Task: estimate the PBEsol + harmonic transition-state theory on rescaled r2SCAN geometries and vibrations result for Cl$_\text{i}$ migration in titanium aluminide (TiAl) (P4/mmm) (along the fastest direction [001], p(Cl$_2$) = 1 bar, assuming a dilute solution and no compound formation) (remark: not checked against measurements; run without spin, though r2SCAN would give the crystal moments).
Answer: base-10 logarithm of the permeability in atoms per meter per second at 100 °C -26.8, base-10 logarithm of the permeability in atoms per meter per second at 400 °C -6.7 and base-10 logarithm of the permeability in atoms per meter per second at 800 °C 2.6